Calculated properties

Hg3Cd3Sn2Se2Te6 (P1, triclinic) by HSE06 → E_form -0.33 eV/atom
Ba2TeSe2 (I4/mmm, tetragonal) by HSE06 → E_form -1.80 eV/atom
Ga12W (Im-3, cubic) by r2SCAN (remark: doubtful) → E_form -0.01 eV/atom
Ta3Si5Ge (C2, monoclinic) by LDA → E_form -0.51 eV/atom